DFT results

Q: What does rev-vdW-DF2 give for SiH2F2 adsorbed on the (131) surface of C54-phase TiSi2 with mixed Si/Ti termination (lattice parameters a < b < c) (remark: some starts fell apart, so it may be short-lived)?
A: The shortest adsorbate-to-substrate Si–Ti bond distance is 2.60 Å, the shortest Si-Si bond length at the adsorbate/surface interface is 2.92 Å, the shortest adsorbate-to-substrate H–Ti bond distance is 1.84 Å, the largest F-Si bond length inside the adsorbate is 1.62 Å and the largest Si-H bond length inside the adsorbate is 1.65 Å.

Q: What does rev-vdW-DF2 give for Si2H6(ads) on TiSi(210) (Si-term., b < c < a) (remark: an adsorbate has partly split)?
A: The shortest adsorbate-to-substrate Si–Ti bond distance is 2.69 Å, the shortest Si-Si bond length at the adsorbate/surface interface is 2.83 Å, the shortest adsorbate-to-substrate H–Ti bond distance is 1.87 Å, the largest Si-H bond length inside the adsorbate is 1.61 Å and the d(Si–Si) in the adsorbate is 2.69 Å.

Q: What does vdW-DF2 give for SiH3(NMe2) adsorbed on bare TiN(111), ending in Ti (molecularly adsorbed at 1.08 per nm²) (remark: at best metastable, as a reacted form is lower in r2SCAN+rVV10)?
A: The shortest Si(adsorbate)-Ti(surface) bond length is 2.59 Å.